According to transition-state theory on rev-vdW-DF2//r2SCAN+rVV10, the reaction Hf(NMe2)4 → Hf(NMe2)3* + NMe2* (Hf(NMe2)4 = tetrakis(dimethylamido)hafnium) at a full inhibitor layer of iodoethane (bound by EtI → C2H5* + I*; 2.7 per nm²) on clean (111) facet of Cu (A = 1.48 nm², P = 10 Pa) (remark: not checked against measurements; an unconfirmed saddle; the inhibitors move aside, over an unknown barrier; the product can fall back, so it assumes a further step that takes 1 s; with estimated vibrations) has a lg(r$_{net}$ / s⁻¹) per site, competing pathways excluded, T = 150 °C of -22.9, a lg(r$_{net}$ / s⁻¹) per site, competing pathways excluded, T = 250 °C of -22.1 and a lg(r$_{net}$ / s⁻¹) per site, competing pathways excluded, T = 350 °C of -21.5.
At the transition-state theory on optB88-vdW//r2SCAN+rVV10 level, the reaction C2H2N3* + H* → triazole at a full inhibitor layer of 1,2,4-triazole (bound by triazole + OH* → C2H2N3* + H2O; 3.4 per nm²) on a-SiO$_{2}$ with an OH site density of 4.1 sites/nm² (surface cell area 1.45 nm²) (remark: r2SCAN+rVV10 missed its lab check on layers' densities and losses; a lower path may exist; one patch of a glass that a learned potential made; the adsorbed product is no minimum; the loss may only thin the layer; the products lie above the transition state; the slab has a lower form) shows a lg(r$_{net}$ / s⁻¹) per site, competing pathways excluded, T = 150 °C of -6.2, a lg(r$_{net}$ / s⁻¹) per site, competing pathways excluded, T = 250 °C of -1.7, a lg(r$_{net}$ / s⁻¹) per site, competing pathways excluded, T = 350 °C of 1.4 and a lg(r$_{net}$ / s⁻¹) per site, competing pathways excluded, T = 450 °C of 3.6.
According to transition-state theory on r2SCAN+rVV10, the reaction N-H* + RuO4 → N-RuO3(OH)* on β-Si$_{3}$N$_{4}$(0001) with a mixed termination of Si-H at 6.0 nm⁻² and NH at 6.0 nm⁻² (A = 1.50 nm², P = 10 Pa) (remark: this method missed its lab check on sticking probabilities; an electron probably moves on adsorption; the product can fall back, so it assumes a further step that takes 1 s; with estimated vibrations) has a lg(r$_{net}$ / s⁻¹) per site, competing pathways excluded, T = 150 °C of -23.0, a lg(r$_{net}$ / s⁻¹) per site, competing pathways excluded, T = 250 °C of -20.8, a lg(r$_{net}$ / s⁻¹) per site, competing pathways excluded, T = 350 °C of -19.4 and a lg(r$_{net}$ / s⁻¹) per site, competing pathways excluded, T = 450 °C of -18.3.
According to transition-state theory on rev-vdW-DF2//r2SCAN+rVV10, the reaction HfI4 → HfI3* + I* at a full inhibitor layer of ethanol (bound by EtOH → C2H5O* + ½ H2; 6.7 per nm²), less one molecule per cell, on clean (110) facet of W (A = 1.48 nm², P = 10 Pa) (remark: not checked against measurements; a lower path may exist; from a constrained structure, not a true saddle; the inhibitors move aside, over an unknown barrier; the product can fall back, so it assumes a further step that takes 1 s; the reference layer relaxed to a lower form; the top may be a constrained point on the way into the layer; with estimated vibrations) has a lg(r$_{net}$ / s⁻¹) per site, competing pathways excluded, T = 150 °C of -14.5, a lg(r$_{net}$ / s⁻¹) per site, competing pathways excluded, T = 250 °C of -14.5 and a lg(r$_{net}$ / s⁻¹) per site, competing pathways excluded, T = 350 °C of -14.4.
According to transition-state theory on rev-vdW-DF2//r2SCAN+rVV10, the reaction [C6H6N]* + TiCl4 → Cl* + [C6H6N]TiCl3 at a full inhibitor layer of aniline (bound by aniline + OH* → C6H6N* + H2O; 2.7 per nm²) on a-TiO$_{2}$ with an OH site density of 4.1 sites/nm² (A = 1.46 nm², P = 10 Pa) (remark: not checked against measurements; a lower path may exist; from a constrained structure, not a true saddle; in the adsorbed product the ligand only bridges to the surface; one patch of a glass that a learned potential made; the products lie above the transition state; the top may be a constrained point on the way into the layer; with estimated vibrations) has a lg(r$_{net}$ / s⁻¹) per site, competing pathways excluded, T = 150 °C of -2.0, a lg(r$_{net}$ / s⁻¹) per site, competing pathways excluded, T = 250 °C of 0.8 and a lg(r$_{net}$ / s⁻¹) per site, competing pathways excluded, T = 350 °C of 2.4.
According to transition-state theory on rev-vdW-DF2//r2SCAN+rVV10, the reaction [C4H7O]* + MoCl5 → Cl* + [C4H7O]MoCl4* at a full inhibitor layer of butanal (bound by butanal → C4H7O* + ½ H2; 5.6 per nm²) on clean TiN(100) surface (A = 1.78 nm², P = 10 Pa) (remark: not checked against measurements; each molecule is taken to wait as the bound ion; from a constrained structure, not a true saddle; other bonds change too; the adsorbed precursor is ionized, so this holds only at about one per cell; the top may be a constrained point on the way into the layer; with estimated vibrations) has a lg(r$_{net}$ / s⁻¹) per site, competing pathways excluded, T = 250 °C of -7.9, a lg(r$_{net}$ / s⁻¹) per site, competing pathways excluded, T = 400 °C of -6.3 and a lg(r$_{net}$ / s⁻¹) per site, competing pathways excluded, T = 550 °C of -5.3.
At the transition-state theory on optB88-vdW//r2SCAN+rVV10 level, the reaction BuPO3H2 → O2P(OH)Bu* + H* (by O-H scission, with the H going to the surface's N; BuPO3H2 = butylphosphonic acid) on bare cubic TaN(100), distorted (1.54 nm² cell, gas at 10 Pa) (remark: r2SCAN+rVV10 missed its lab check on sticking probabilities; a structure isn't fully relaxed; an upper limit; its electronic state is in doubt; no saddle was found; the adsorbed molecule has all but reacted; the ideal slab's distortion is peculiar to this cell) shows a lg(r$_{net}$ / s⁻¹) per site, competing pathways excluded, T = 150 °C of 4.3, a lg(r$_{net}$ / s⁻¹) per site, competing pathways excluded, T = 250 °C of 4.3, a lg(r$_{net}$ / s⁻¹) per site, competing pathways excluded, T = 350 °C of 4.3 and a lg(r$_{net}$ / s⁻¹) per site, competing pathways excluded, T = 450 °C of 4.2.
At the transition-state theory on HSE06-D3(BJ)//r2SCAN+rVV10 level, the reaction PH3 → PH2* + H* (with the H going to the surface's O) on amorphous HfO2 with 6.7 OH per nm² (1.19 nm² cell, gas at 10 Pa) (remark: r2SCAN+rVV10 missed its lab check on sticking probabilities; one patch of a glass that a learned potential made; other bonds change too; the product can fall back, so it assumes a further step that takes 1 s) shows a lg(r$_{net}$ / s⁻¹) per site, competing pathways excluded, T = 150 °C of -11.0, a lg(r$_{net}$ / s⁻¹) per site, competing pathways excluded, T = 250 °C of -11.2, a lg(r$_{net}$ / s⁻¹) per site, competing pathways excluded, T = 350 °C of -11.3 and a lg(r$_{net}$ / s⁻¹) per site, competing pathways excluded, T = 450 °C of -11.3.
At the transition-state theory on r2SCAN+rVV10 level, the reaction Mo(MeCp)(CO)2(NO) → O* + C8H7MoNO2* (Mo(MeCp)(CO)2(NO) = dicarbonyl(methylcyclopentadienyl)(nitrosyl)molybdenum) at a full inhibitor layer of bis(dimethylamino)dimethylsilane (bound by SiMe2(NMe2)2 → SiC6H17N2* + ½ H2; 2.0 per nm²), less one molecule per cell, on bare Mo(110) (1.54 nm² cell, gas at 10 Pa) (remark: not checked against measurements; from a constrained structure, not a true saddle; with estimated vibrations) shows a lg(r$_{net}$ / s⁻¹) per site, competing pathways excluded, T = 150 °C of 4.2, a lg(r$_{net}$ / s⁻¹) per site, competing pathways excluded, T = 250 °C of 4.2 and a lg(r$_{net}$ / s⁻¹) per site, competing pathways excluded, T = 350 °C of 4.1.
According to transition-state theory on optB88-vdW//r2SCAN+rVV10, the reaction FC6H4NH2 → C6H5FN* + H* (by C-H scission) on bare Ru(0001) (1.01 nm² cell, gas at 10 Pa) (remark: r2SCAN+rVV10 missed its lab check on sticking probabilities; assumes that the H is carried off) has a lg(r$_{net}$ / s⁻¹) per site, competing pathways excluded, T = 150 °C of 3.5, a lg(r$_{net}$ / s⁻¹) per site, competing pathways excluded, T = 250 °C of 4.3, a lg(r$_{net}$ / s⁻¹) per site, competing pathways excluded, T = 350 °C of 4.3 and a lg(r$_{net}$ / s⁻¹) per site, competing pathways excluded, T = 450 °C of 4.3.
According to transition-state theory on optB88-vdW//r2SCAN+rVV10, the reaction Mo(MeCp)(CO)2(NO) → Mo(MeCp)(CO)(NO)* + CO (Mo(MeCp)(CO)2(NO) = dicarbonyl(methylcyclopentadienyl)(nitrosyl)molybdenum) at a full inhibitor layer of acetylacetone (enol) (bound by Hacac + OH* → C5H7O2* + H2O; 3.6 per nm²) on a-Al$_{2}$O$_{3}$ with an OH site density of 7.2 sites/nm² (A = 1.11 nm², P = 10 Pa) (remark: not checked against measurements; a surface atom is drawn up, over an unknown barrier; an unconfirmed saddle; one patch of a glass that a learned potential made; the slab has a lower form; with estimated vibrations) has a lg(r$_{net}$ / s⁻¹) per site, competing pathways excluded, T = 150 °C of -21.8, a lg(r$_{net}$ / s⁻¹) per site, competing pathways excluded, T = 250 °C of -18.1 and a lg(r$_{net}$ / s⁻¹) per site, competing pathways excluded, T = 350 °C of -15.6.
At the transition-state theory on optB88-vdW//r2SCAN+rVV10 level, the reaction Ru(tmm)(CO)3 → Ru(tmm)(CO)2* + CO* (with further changes of bonds; Ru(tmm)(CO)3 = tricarbonyl(trimethylenemethane)ruthenium) on bare TiSi$_{2}$ (C54) (001) (A = 1.57 nm², P = 10 Pa) (remark: r2SCAN+rVV10 missed its lab check on sticking probabilities; a higher saddle may lie on the way; other bonds change too; the slab has a lower form; with estimated vibrations) shows a lg(r$_{net}$ / s⁻¹) per site, competing pathways excluded, T = 150 °C of 4.2, a lg(r$_{net}$ / s⁻¹) per site, competing pathways excluded, T = 250 °C of 4.2, a lg(r$_{net}$ / s⁻¹) per site, competing pathways excluded, T = 350 °C of 4.1 and a lg(r$_{net}$ / s⁻¹) per site, competing pathways excluded, T = 450 °C of 4.1.